{"formula": "Ge diffusing along the Σ7 (321) grain boundary with symmetric tilt about [1̄11] in face-centred cubic Al", "xc": "RPBE", "remark": "the same calculation in r2SCAN missed its lab check", "relative energy of substitutional Ge, referenced to the most stable Ge state there [eV]": 0.00, "energy of the Ge_Al–V_Al pair relative to the most stable Ge state there [eV]": 0.28, "energy of interstitial or interstitialcy Ge above the most favourable Ge configuration there [eV]": 0.23}
{"formula": "Ge diffusion in fcc Cu (bulk)", "xc": "r²SCAN", "remark": "this method missed its lab check", "relative energy of substitutional Ge, referenced to the most stable Ge state there [eV]": 0.00, "energy of the Ge_Cu–V_Cu pair relative to the most stable Ge state there [eV]": 0.95}